Crystal; Symmetry; System; Theory; Result
NaCd4As3; R-3m; Ga substituting for Cd (4-fold site), 1 in 16; r2SCAN+D3(BJ); density of states within about 0.4 eV of the Fermi level 0.088 states/eV per atom
Cr2Ta; No. 227; Ru_Cr, 1-in-16 replacement; r2SCAN meta-GGA; density of states within about 0.4 eV of the Fermi level 1.036 states/eV per atom
Al3Co3TiW; No. 115; V_Ti^0, simulation box of 32 atoms; DFT (PBEsol); "density of states within about 0.4 eV of the Fermi level 0.960 states/eV per atom; net spin moment of the cell 0.000 μB; largest spin moment on one atom 0.000 μB"
Ta5WCN5; Pm; neutral N vacancy (site 1 of 5), 24-atom cell; r2SCAN meta-GGA; density of states within about 0.4 eV of the Fermi level 0.225 states/eV per atom
Co6Mn5Si; No. 71; -; DFT (PBEsol); "density of states within about 0.4 eV of the Fermi level 0.652 states/eV per atom; spin polarisation near the Fermi level 74.98 %; largest spin moment on one atom 2.781 μB"
Ca2Ir4P3Zn; No. 115; V_P^0 (5-fold site), simulation box of 30 atoms; HISS; density of states within about 0.4 eV of the Fermi level 0.238 states/eV per atom
GeSi11C2; Cm; neutral Si vacancy (site 11 of 11), 28-atom cell; HSE06 hybrid DFT; density of states within about 0.4 eV of the Fermi level 0.088 states/eV per atom
ordered ZrIn0.5Al0.5; No. 139; Si_Al, 1-in-8 replacement; DFT (PBEsol); density of states within about 0.4 eV of the Fermi level 0.668 states/eV per atom
NbMo5PtAg; Pmm2; -; vdW-DF3-opt2; density of states within about 0.4 eV of the Fermi level 1.008 states/eV per atom
Zr2Ta2MoC5; C2/m; N substituting for C (next to 6 Ta), 1 in 15; HSE06 hybrid DFT; density of states within about 0.4 eV of the Fermi level 0.167 states/eV per atom
C6Cr3Mo2W; No. 156; -; rev-vdW-DF2; density of states within about 0.4 eV of the Fermi level 0.307 states/eV per atom
V-phase AlSc2Si2; -; -; r2SCAN+SOC; density of states within about 0.4 eV of the Fermi level 0.352 states/eV per atom